Computed values

Calculations on RaSe2Sr (R-3m) with SOGGA yield a me* of 0.39 m_0.

Calculations on BrCl3LiNa3 (P4/mmm) with LDA yield a me* of 0.37 m_0.

With PBEsol, we obtain for Cd3FI2P (Pm) a me* of 0.19 m_0.

With SCAN+rVV10, we obtain for BiIr2SbZr2 (P-4m2) a me* of 0.17 m_0.

Calculations on Ba2HSb (P4/nmm) with TASK yield a me* of 0.29 m_0.

Calculations on Li2Rb2Te4Zr (C222) with r2SCAN yield a me* of 1.09 m_0.

With r2SCAN, we obtain for ZnCdSn3O8 (Cm) a me* of 0.25 m_0.

With r2SCAN, we obtain for GaIn2N5Sc2 (R-3m) (remark: doubtful) a me* of 0.51 m_0.

Calculations on CaCdO2 (R-3m) with mTASK yield a me* of 0.35 m_0.

Calculations on MgNOY (P4/mmm) with r2SCAN yield a me* of 0.30 m_0.

Calculations on CdSTe2Zn2 (I-4m2) with TASK yield a me* of 0.17 m_0.

With r2SCAN, we obtain for PBiO5 (C2/c) a me* of 1.03 m_0.

With r2SCAN, we obtain for SSe2Te3Zn6 (P1) a me* of 0.14 m_0.

With PBEsol, we obtain for C4Sn3Ti (R3m) (remark: doubtful) a me* of 0.59 m_0.

Calculations on Ca2S2Se2Sn (Pbam) with r2SCAN+D3(BJ)-ATM yield a me* of 0.32 m_0.

Calculations on BeS4Zn3 (P-43m) with r2SCAN+D3(BJ) yield a me* of 0.27 m_0.

With r2SCAN, we obtain for KLaO6Ti2 (Imm2) a me* of 0.91 m_0.

With HSE06, we obtain for AuCuIn2Te4 (I-42m) a me* of 0.04 m_0.

Calculations on AsCs3Ga3H3Sb2 (R3) with optB88-vdW yield a me* of 0.04 m_0.

Calculations on Ca4ClPTe2 (I4/mmm) with PBEsol yield a me* of 0.34 m_0.

With HISS, we obtain for GeH6Rb2Si (Pm) a me* of 0.64 m_0.

With MVS, we obtain for Al4N3P (P-43m) a me* of 0.22 m_0.

With rVV10, we obtain for As2Cl2O6Ti (P-3) a me* of 2.24 m_0.

Calculations on AlGa2P3Ge3S3 (P31m) with HSE06+D3(BJ) yield a me* of 0.40 m_0.

With r2SCAN, we obtain for CaO8S2Sr (P-3m1) a me* of 0.70 m_0.

Calculations on In2N5Sc2Y (R-3m) with r2SCAN yield a me* of 0.40 m_0.

Calculations on Al3As3InSb (P3m1) with r2SCAN yield a me* of 0.12 m_0.

Calculations on Al5As4In2P3 (R3m) with vdW-DF3-opt2 yield a me* of 0.35 m_0.

With optB88-vdW, we obtain for F6PbPd (R-3) a me* of 1.53 m_0.

With PBEsol, we obtain for O4Y2Zn (Cmcm) a me* of 0.38 m_0.

Calculations on ClI5In2Pb (P1) with PBEsol yield a me* of 1.24 m_0.

With HSE06, we obtain for Mg5S4Te (R3m) a me* of 0.26 m_0.